Computed values

Task: estimate the r2SCAN+rVV10 result for an O vacancy near the interface of HfO2/SiO2 on Si(001) (2.6 Å into the amorphous SiO2 from interface 1, the upper (001) face of Si against SiO2, total charge 0, reaction: among the atoms of Si-Si + HF, a step that breaks F-H and forms Hf-O, O-Hf, Si-H and Si-F) (remark: one path at one site in one model; the reactants have a lower arrangement; not checked against measurements).
Answer: energy of the initial state relative to the neutral site alone and HF in the gas 0.04 eV

Q: What does r2SCAN+rVV10 give for regular Ga-O bond near the a-HfO2/a-InGa3Zn2O8 interface (2.2 Å into the amorphous InGa3Zn2O8 from interface 1, total charge 0, reaction: Ga-O + HF → Ga-F + H-O) (remark: one path at one site in one model; the bonds that change differ from those named; an end point may not be fully relaxed; the path dips below its start; not checked against measurements)?
A: The energy of the initial state relative to the neutral site alone and HF in the gas is -0.51 eV.

Task: estimate the HISS result for regular Zn-O bond near the a-Al2O3/a-InGaZn4O7 interface (0.2 Å into the amorphous Al2O3 from interface 1, total charge 0, reaction: among the atoms of Zn-O + HF, a step that breaks Zn-O, O-H, O-Al, Al-O, Al-O, Al-O, Al-O and F-H and forms Ga-O, O-Al, O-Al, O-Al, Al-O, Al-F, Al-O, Al-O, Al-O, Al-F, Al-O and O-H) (remark: one path at one site in one model; an end point may not be fully relaxed; may include a change elsewhere in the stack; the path dips below its start; not checked against measurements).
Answer: energy of the initial state relative to the neutral site alone and HF in the gas 0.44 eV

Q: What does HSE give for a regular silicon-silicon bond close to the Si(001)/nitrided SiO2 interface (1.2 Å into the Si from interface 1, total charge 0, reaction: Si-Si + HF → Si-F + H-Si) (remark: one path at one site in one model; not checked against measurements)?
A: The energy of the initial state relative to the neutral site alone and HF in the gas is -0.21 eV, the energy of the transition state relative to the neutral site alone and HF in the gas is 1.47 eV and the energy of the final state relative to the neutral site alone and HF in the gas is -0.34 eV.

Q: What does r2SCAN+rVV10 give for a regular Zn-O bond near the interface of amorphous HfO2 on amorphous InGaZnO4 (0.4 Å into the amorphous HfO2 from interface 1, total charge 0, reaction: among the atoms of Zn-O + HF, a step that breaks Ga-O, Ga-O, Zn-O, Zn-O, O-H, Hf-O and Hf-O and forms Zn-O, O-H and Hf-O) (remark: one path at one site in one model; not checked against measurements)?
A: The energy of the initial state relative to the neutral site alone and HF in the gas is -1.49 eV and the energy of the final state relative to the neutral site alone and HF in the gas is -1.64 eV.

Task: estimate the r2SCAN+rVV10 result for regular Al-O bond near the a-ZrO2/a-Al2O3 interface (1.0 Å into the amorphous Al2O3 from interface 1, total charge 0, reaction: among the atoms of Al-O + HF, a step that breaks Zr-F, Zr-F, O-Al, O-H and Al-O and forms O-H, Al-F and Al-F) (remark: one path at one site in one model; an end point may not be fully relaxed; not checked against measurements).
Answer: energy of the initial state relative to the neutral site alone and HF in the gas -0.53 eV and energy of the final state relative to the neutral site alone and HF in the gas -0.67 eV

Q: What does r2SCAN+rVV10 give for regular Ga-O bond near the a-Al2O3/a-In3GaZn2O8 interface (0.4 Å into the amorphous Al2O3 from interface 1, total charge 0, reaction: Ga-O + HF → Ga-F + H-O) (remark: one path at one site in one model; not checked against measurements)?
A: The energy of the initial state relative to the neutral site alone and HF in the gas is -0.23 eV and the energy of the transition state relative to the neutral site alone and HF in the gas is 0.01 eV.